DFT results

We ran PBEsol on NbMnPt14 in P4/mmm, tetragonal and found that its N(E) within ~0.4 eV of EF is 1.022 states/eV per atom, its DOS spin polarization near EF is 9.19 % and its maximum site-projected spin moment is 3.693 Bohr magnetons. We ran optB88-vdW on A15 V3Al and found that its N(E) within ~0.4 eV of EF is 1.500 states/eV per atom, its DOS spin polarization near EF is -3.92 % and its maximum site-projected spin moment is 0.219 Bohr magnetons. When Ni4ZnAl in C2/m, monoclinic is calculated with HSE06, the N(E) within ~0.4 eV of EF is 0.461 states/eV per atom. When CuMnZrS4 in Imma is calculated with GAM, the N(E) within ~0.4 eV of EF is 0.318 states/eV per atom, the DOS spin polarization near EF is 85.51 % and the maximum site-projected spin moment is 4.042 Bohr magnetons. We ran optPBE-vdW on Zr substituting for Ta in TaNb2Ge6 in C222 (1 in 4) and found that its N(E) within ~0.4 eV of EF is 0.341 states/eV per atom. We ran PBEsol on Ca2IrO4 in Cmmm, orthorhombic and found that its N(E) within ~0.4 eV of EF is 0.409 states/eV per atom. We ran SCAN on HfTiAu8Zn6 in Cmmm, orthorhombic and found that its N(E) within ~0.4 eV of EF is 0.423 states/eV per atom. When ZrTiZnGa in I-4m2, tetragonal is calculated with HSE06, the N(E) within ~0.4 eV of EF is 0.599 states/eV per atom.